First-principles data

Crystal & Case & Method & Remark & Highest filled level relative to the polar Pca21 film's (aligned at the anions) [eV] & Lowest empty level relative to the polar Pca21 film's (aligned at the anions) [eV] \\
\hline
polar orthorhombic (Pca21) ZrO2 with Sc on 6.25% of the cation sites and compensating vacancies on 1.56% of the O sites & clamped to the polar phase's (111) plane at -3% biaxial strain, in its own lowest orientation, one quasi-random Zr30Sc2O63 cell & HSE06 on r2SCAN+rVV10 geometries & not checked against measurements & 0.00 & 0.01 \\